Computed values

When the recoil ejection of W from the surface of W(110)-(2×1)-O, 0.5 ML O in threefold hollow sites (kick along the outward normal to the W atom, which has 10 W-W and 1 W-O bonds to the surface and lies 1.20 Å below the highest atom, 1.13 nm² cell at 0 K, one trajectory after a recoil of 11.22 eV) is calculated with r2SCAN molecular dynamics, the local moment μ_W (within atomic spheres, t = 16.01 fs) is 0.00 μB, the local moment μ_W (within atomic spheres, t = 33.68 fs) is 1.16 μB, the local moment μ_W (within atomic spheres, t = 51.68 fs) is 2.18 μB, the local moment μ_W (within atomic spheres, t = 72.68 fs) is 3.03 μB, the local moment μ_W (within atomic spheres, t = 96.68 fs) is 3.44 μB and the local moment μ_W (within atomic spheres, t = 123.68 fs) is 3.86 μB.